First-principles data

1. ZnAl2S4, two-dimensional structure: PW91 mean density of states in a window of roughly ±0.2 eV centred on E_F 0.157 states/eV per atom